{"compound": "Cd5S4Te", "space_group": "P3m1", "method": "Stillinger-Weber (force field)", "volume [Å³/atom]": 26.5}
{"compound": "BaSr3O4", "space_group": "Pm-3m", "system": "at 2 GPa", "method": "HSE06+BSE", "refractive index at 589 nm with excitons": 2.020}
{"compound": "α-Ga2O3", "space_group": "R-3c", "system": "-2.4% biaxial strain in the (10-10) plane", "observed": "unstrained Ga2O3 (α, corundum, R-3c): band gap 5.1 eV", "method": "DFT-LDA", "computed band gap [eV]": 3.04}
{"compound": "AlC4Hf2Zr", "space_group": "Pmmm", "method": "PET-OMAD-S (machine-learned potential)", "shear modulus (Hill average) [GPa]": 127.8, "Young's modulus (Hill average) [GPa]": 321.1, "Poisson's ratio (Hill average)": 0.257, "longitudinal speed of sound in a polycrystal [km/s]": 6.534, "transverse speed of sound in a polycrystal [km/s]": 3.738, "elastic Debye temperature [K]": 542.0}
{"compound": "Ba4MgTe5", "space_group": "I4/mmm", "method": "DFT (PBEsol)", "hole mass (harmonic mean over directions) [m_e]": 0.435, "shear modulus (Hill average) [GPa]": 17.64, "Young's modulus (Hill average) [GPa]": 44.85, "elastic constant C11 [GPa]": 54.29, "elastic constant C12 [GPa]": 31.43}
{"compound": "Al10MoNb", "space_group": "P312", "method": "HSE06 hybrid DFT", "energy of formation [eV/atom]": -0.27}
{"compound": "As5In6Sb", "space_group": "P-4m2", "method": "B3PW91", "computed band gap [eV]": 0.33}
{"compound": "CN2Nb2W", "space_group": "Amm2", "system": "+3% shear deformation between [010] and [001]", "method": "DFT (PBEsol)", "density of states within about 0.2 eV of the Fermi level [states/eV per atom]": 0.180, "energy relative to the unstrained cell [meV/atom]": 5.840, "shear stress [GPa]": 6.001}